Computed values

C9H14N2O2S2 (#2)
functional: r²SCAN+rVV10
C–H nearest-neighbor distance: 1.08 Å
C–O nearest-neighbor distance: 1.21 Å
C–N nearest-neighbor distance: 1.34 Å
C–S nearest-neighbor distance: 1.67 Å

C13H22O3 (P21)
functional: r²SCAN+rVV10
H–O nearest-neighbor distance: 0.98 Å
C–H nearest-neighbor distance: 1.09 Å
C–O nearest-neighbor distance: 1.22 Å
C–C nearest-neighbor distance: 1.49 Å

TlMnInBr4 (#11)
functional: r²SCAN+U+rVV10
Mn–Br nearest-neighbor distance: 2.48 Å
In–Br nearest-neighbor distance: 3.23 Å
Tl–Br nearest-neighbor distance: 3.27 Å

AgP2HS6 (#15)
functional: DFT (r2SCAN)
H–S nearest-neighbor distance: 1.66 Å
P–S nearest-neighbor distance: 1.94 Å
Ag–S nearest-neighbor distance: 2.56 Å

V2Al3 (#83)
functional: DFT (r2SCAN)
Al–Al nearest-neighbor distance: 2.59 Å
V–Al nearest-neighbor distance: 2.61 Å

Li4AlCrO6 (#5)
functional: r²SCAN+U
Cr–O nearest-neighbor distance: 1.85 Å
Al–O nearest-neighbor distance: 1.89 Å
Li–O nearest-neighbor distance: 1.98 Å

La3Au2Sn4 (#12)
functional: DFT (r2SCAN)
Au–Sn nearest-neighbor distance: 2.69 Å
La–Au nearest-neighbor distance: 3.14 Å

Zr2Pt9Zn (#123)
functional: DFT (r2SCAN)
Pt–Pt nearest-neighbor distance: 2.77 Å
Pt–Zn nearest-neighbor distance: 2.77 Å
Zr–Pt nearest-neighbor distance: 2.79 Å

LaHfNi4Al2 (#187)
functional: DFT (r2SCAN)
Ni–Al nearest-neighbor distance: 2.45 Å
Hf–Ni nearest-neighbor distance: 2.53 Å
La–Ni nearest-neighbor distance: 3.02 Å

Na3Sc3ZrSe8 (#166)
functional: DFT (r2SCAN)
Zr–Se nearest-neighbor distance: 2.71 Å
Sc–Se nearest-neighbor distance: 2.72 Å
Na–Se nearest-neighbor distance: 2.98 Å

SrNi4Bi12 (Im-3)
functional: r²SCAN+rVV10
Ni–Bi nearest-neighbor distance: 2.67 Å
Sr–Bi nearest-neighbor distance: 3.58 Å

V6CoSi (#200)
functional: DFT (r2SCAN)
V–V nearest-neighbor distance: 2.29 Å
V–Co nearest-neighbor distance: 2.59 Å
V–Si nearest-neighbor distance: 2.61 Å

Ba4MgSbO8 (#65)
functional: DFT (r2SCAN)
Sb–O nearest-neighbor distance: 1.99 Å
Mg–O nearest-neighbor distance: 2.09 Å
Ba–O nearest-neighbor distance: 2.68 Å

SrYAgS3 (#11)
functional: DFT (r2SCAN)
Ag–S nearest-neighbor distance: 2.52 Å
Y–S nearest-neighbor distance: 2.76 Å
Sr–S nearest-neighbor distance: 3.04 Å

ZrRuPdGa (#119)
functional: DFT (r2SCAN)
Ru–Ga nearest-neighbor distance: 2.76 Å
Zr–Pd nearest-neighbor distance: 2.76 Å
Zr–Ru nearest-neighbor distance: 2.76 Å

MgTiCuZn (#216)
functional: DFT (r2SCAN)
Mg–Cu nearest-neighbor distance: 2.69 Å
Mg–Zn nearest-neighbor distance: 2.69 Å
Ti–Cu nearest-neighbor distance: 2.69 Å

Au2CuIn (I-4m2)
functional: DFT (r2SCAN)
Au–Cu nearest-neighbor distance: 2.84 Å
Au–In nearest-neighbor distance: 2.84 Å

Ag6IF12 (#148)
functional: DFT (r2SCAN)
I–F nearest-neighbor distance: 2.00 Å
Ag–F nearest-neighbor distance: 2.22 Å

Al10Si2O19 (#6)
functional: DFT (r2SCAN)
Si–O nearest-neighbor distance: 1.59 Å
Al–O nearest-neighbor distance: 1.71 Å

LiMgBeH5 (#15)
functional: DFT (r2SCAN)
Be–H nearest-neighbor distance: 1.44 Å
Li–H nearest-neighbor distance: 1.79 Å
Mg–H nearest-neighbor distance: 1.82 Å

K2CoBr6 (#166)
functional: r²SCAN+U+rVV10
Co–Br nearest-neighbor distance: 2.46 Å
K–Br nearest-neighbor distance: 3.55 Å

Hf6CoZn5 (#71)
functional: DFT (r2SCAN)
Hf–Co nearest-neighbor distance: 2.78 Å
Hf–Zn nearest-neighbor distance: 2.81 Å

FeTa2S6 (C2/m)
functional: r²SCAN+rVV10
Fe–S nearest-neighbor distance: 2.24 Å
Ta–S nearest-neighbor distance: 2.49 Å

La8FePd2 (#12)
functional: DFT (r2SCAN)
La–Fe nearest-neighbor distance: 2.60 Å
La–Pd nearest-neighbor distance: 2.80 Å